Task: estimate the r2SCAN+rVV10 result for the reaction Al* + 3 F* + C2H6(g) → Al vacancy + AlF2(C2H5)(g) + HF(g) at a top Al atom (originally bonded to 6 F) on α-AlF3(01-12) at its sixfold site (1.92 nm² cell) (remark: this method missed its lab check on which materials etch).
Answer: overall reaction energy per atom removed 7.63 eV

Q: What does rev-vdW-DF2//r2SCAN+rVV10 give for the etch step (*O)3SiF + HF(g) → (*O)2SiF2 + *OH (HF breaking the Si-O back bond) on a-SiO2 surface, OH coverage 4.1 nm⁻² (site with one Si atom initially bonded to one F (1.58 Å) and three O (1.60, 1.61, 1.63 Å), 1.45 nm² surface cell) (remark: r2SCAN+rVV10 missed its lab check on barriers; one patch of a glass that a learned potential made; one site of one small amorphous model; the reference surface relaxed to a lower form; the surface is metastable, as it has a lower form)?
A: The activation barrier (from the adsorbed state) is 1.32 eV.